DFT results

Hf₂ScRh₂In₃ (space group Ama2)
functional: PBEsol
remark: doubtful
energy of mixing from Hf3Rh2In3 and Sc3Rh2In3 in the P-62m structure: -2.870 meV/atom